DFT results

Formula & Case & Method & Remark & Initial-state oxygen 1s core-electron binding energy minus its mean value in the film without defects [eV] & O 1s binding energy shift without final-state effects, relative to the same atom in the absence of the defect [eV] \\
\hline
low-density a-InGaZnO$_4$ (ρ = 5.53 g/cm³) & O atom (bonded to 2 In and 1 Ga; 3.12 Å from the defect) at interstitial H (charge -1; as a hydroxyl; nearest metals Ga at 2.6 Å, Ga at 2.7 Å, Zn at 2.8 Å, In at 2.9 Å and In at 3.0 Å) & DFT-r2SCAN & not checked against measurements; a learned potential made the glass; metals trap two of the electrons, and in HSE06 such forms are almost never as stable as charge +1; includes a lasting rearrangement of the glass; without the cell's charged background, about 0.2 eV higher per unit of positive charge; with the core hole its sign may differ & -0.44 & -0.62 \\